First-principles data

formula, space group, method, formation energy relative to the convex hull [meV/atom], cohesive energy [eV atom⁻¹], density [g/cm3], experimental value
yttrium molybdate (Y2Mo3O12), "P-421m, #113", r2SCAN, 8, 6.21, 3.81, density = 4.79 g/cm³ (tetragonal)